Calculated properties

r2SCAN+rVV10 gives Ag$_3$SnCl$_7$ (silver tin chloride) (Cm, monoclinic) a b-axis hole effective mass of 1.6 mₑ, an effective hole mass along a direction tilted 19° from the c axis of 6.5 mₑ and an effective mass of holes at 19° to the bc-plane normal of 13 mₑ.
r²SCAN predicts that CaMg$_2$Al$_2$N$_4$ (calcium magnesium aluminum nitride) (Cm, monoclinic) has a hole mass 2° off the ab-plane normal of 0.78 mₑ, an effective hole mass along a direction 2° from the a axis of 1.6 mₑ and a b-axis hole effective mass of 2.1 mₑ.
r2SCAN+U predicts that Tl$_3$WF$_6$ (thallium tungsten fluoride) (C2/m, monoclinic) has a hole mass 20° off the ab-plane normal of 2.8 mₑ, a b-axis hole effective mass of 8.9 mₑ and an effective hole mass along a direction 20° from the a axis of 9.0 mₑ.
r2SCAN+rVV10 gives BiSb3Te6 (Cm) a c-axis hole mass m$_h$,c of 0.11 mₑ, a b-axis hole effective mass of 0.12 mₑ and an effective mass of holes normal to the (100) plane of 0.30 mₑ.